| Formula | Symmetry | System | Functional | Remark | Result |
|---|---|---|---|---|---|
| Ga$_{3}$Sr$_{2}$(100) surface | Fdd2, #43 | thickness t = 13.0 Å | SG4 | - | density of states N(E) averaged over approximately E$_{F}$ ± 0.2 eV 0.664 states/eV per atom |
| Ca2Pd4InSn | P-3m1 | (10-10) surface, 3.9 Å film | HSE | doubtful | density of states N(E) averaged over approximately E$_{F}$ ± 0.2 eV 0.494 states/eV per atom |
| Co$_{3}$MnB$_{2}$(110) surface | Fmm2, #42 | thickness t = 7.2 Å | HSE03 | - | density of states N(E) averaged over approximately E$_{F}$ ± 0.2 eV 0.138 states/eV per atom; spin polarization ratio near the Fermi energy 43.95 %; maximum atom-resolved spin moment 3.831 Bohr magnetons |
| Zr4BTe4 | C2/m | (010) surface, 7.5 Å film | N12 | - | density of states N(E) averaged over approximately E$_{F}$ ± 0.2 eV 0.396 states/eV per atom |
| HfTa2C2 | Immm | (010) surface, 6.5 Å film | r2SCAN+D3(BJ)+SOC | - | density of states N(E) averaged over approximately E$_{F}$ ± 0.2 eV 0.396 states/eV per atom |
| AlRhCa$_{2}$(11$\bar{2}$0) surface | R3m, #160 | thickness t = 4.2 Å | GGA-PBEsol | doubtful | density of states N(E) averaged over approximately E$_{F}$ ± 0.2 eV 0.564 states/eV per atom |
| YLa$_{4}$Se$_{5}$ | I4/m, #87 | - | r²SCAN | - | density of states N(E) averaged over approximately E$_{F}$ ± 0.2 eV 0.550 states/eV per atom |
| V2WB6 | P6/mmm | (10-10) surface, 18.1 Å film | r²SCAN | - | density of states N(E) averaged over approximately E$_{F}$ ± 0.2 eV 0.439 states/eV per atom |